Compound	Case	Method	Remark	Result
gaseous Mo(allyl)(CO)⁺	quintet, cation of: (allyl)(carbonyl)molybdenum	r2SCAN-D4//ωB97X-D3(BJ)	a ground state's spin is unsure	ΔE(quintet → triplet) excluding zero-point energy -0.05 eV
1,2,4-triazole adsorbed on amorphous Si3N4 with 4.3 NH2 and 4.3 NH per nm²	coverage 0.86 per nm², intact	ωB97M-V//r2SCAN+rVV10	not checked against measurements; one small patch, and a learned potential made the glass; the surface is metastable, as it has a lower form	adsorption energy E$_{ads}$ (negative = exothermic) -1.11 eV
α-cristobalite SiO$_2$(101) with 4.9 Q³ silanols/nm²	surface O atom (bonded to Si, and to Si of the adsorbate; 0.4 Å below the adsorbate-free surface's top heavy atom) beside the adsorbed product of the step O-Si(OEt)3* + H2O → O-Si(OH)(OEt)2* + EtOH (earlier: Si(OEt)4 binds at O-H and loses OEt as EtOH), surface concentration Γ = 0.61 nm⁻²	r2SCAN+rVV10	the product may have lower forms	O-Si bond distance 1.61 angstrom; O–Si(ads) bond length 1.62 angstrom
gaseous CrBr3	name: chromium tribromide	ωB97M-V//ωB97X-D3(BJ)	-	energy of the relaxed anion relative to the anion at the neutral geometry -0.62 eV